{"compound": "cinnabar-type HgSe", "space_group": "P3221", "system": "+1.5% biaxial strain in the (11-20) plane", "method": "r2SCAN+D3(BJ)", "εzz (z normal to the (11-20) plane) [%]": -0.899}
{"compound": "Nb2CuCS2", "space_group": "P3m1", "system": "-1% biaxial strain in the (11-20) plane", "method": "r²SCAN", "εzz (z normal to the (11-20) plane) [%]": 0.807}
{"compound": "ordered Cd0.75Zn0.25S0.25Te0.75", "space_group": "R3m", "system": "biaxially strained by -1.5% in the (11-20) plane", "method": "HSE", "εzz (z normal to the (11-20) plane) [%]": 1.327}
{"compound": "AsGaIn5P5", "space_group": "P3m1", "system": "biaxially strained by -2% in the (11-20) plane", "method": "r²SCAN", "εzz (z normal to the (11-20) plane) [%]": 1.470}
{"compound": "hexagonal CdTe", "system": "biaxially strained by +1.5% in the (11-20) plane", "method": "r²SCAN", "εzz (z normal to the (11-20) plane) [%]": -1.421}
{"compound": "Al6AsP2Sb3", "space_group": "P3m1", "system": "biaxially strained by -1.5% in the (11-20) plane", "method": "r²SCAN", "εzz (z normal to the (11-20) plane) [%]": 1.007}
{"compound": "ordered InAs0.4Sb0.6", "space_group": "R3m", "system": "biaxially strained by -0.75% in the (11-20) plane", "method": "r²SCAN", "εzz (z normal to the (11-20) plane) [%]": 0.562}
{"compound": "GaIn2SeTe2", "space_group": "P-3m1", "system": "biaxially strained by -1.5% in the (11-20) plane", "method": "r²SCAN", "εzz (z normal to the (11-20) plane) [%]": 1.526}
{"compound": "4H-Ge", "system": "biaxially strained by +2.4% in the (11-20) plane", "method": "r²SCAN", "εzz (z normal to the (11-20) plane) [%]": -0.811}
{"compound": "Ga2Al4N5P", "space_group": "P3m1", "system": "+1.5% biaxial strain in the (11-20) plane", "method": "r²SCAN", "εzz (z normal to the (11-20) plane) [%]": -0.876}
{"compound": "2H-AlCuO2", "space_group": "P63/mmc", "system": "biaxially strained by -1% in the (11-20) plane", "method": "r²SCAN", "εzz (z normal to the (11-20) plane) [%]": 0.557}